Simulation summary

rhombohedral BaPd₂Si in No. 166, in the BaPd₂Ga lattice / r²SCAN+rVV10 / theoretical band gap: 0.00 eV